DFT results

compound	symmetry	case	method	result
ordered CdS<sub>0.5</sub>Se<sub>0.5</sub>	P3m1	-	HSE06@PBE	computed smallest direct gap 1.476 eV
TaTiC2	P4/mmm	-	LDA+SOC	density of states within about 0.2 eV of the Fermi level 0.304 states/eV per atom; mean Fermi velocity 6.758 10⁵ m/s
La2ZnHfO6	Fm-3m	-	DFT-PBEsol	energy of formation -3.0 eV/atom
Sn<sub>2</sub>PbSrO<sub>6</sub>	P4/mmm	-	DFT-PBEsol	mean electron mass 0.23 m_e
CoTi	Pm-3m	-4.5% biaxial strain in the (001) plane	MEAM (force field)	volume 12 Å³/atom
B2 nickel monoaluminide	-	-0.75% biaxial strain in the (111) plane	DFT (LDA)	density of states within about 0.2 eV of the Fermi level 0.392 states/eV per atom; mean Fermi velocity 7.238 10⁵ m/s; energy relative to the unstrained cell 1.657 meV/atom; mean in-plane stress, positive in tension -3.271 GPa
CaMgMn2Bi4	Pmm2	-	DFT (LDA)	net moment 0.0 μB/atom
WMoSe4	-	sheet, -1.6% biaxial strain in its plane	HSE06@PBE	ionization energy 5.3 eV